Calculated properties

[r²SCANh] Rb2NiCoCl6 (P4/mmm): r2SCANh band gap = 3.10 eV, Eg,dir − Eg (r2SCANh) = 0.00 eV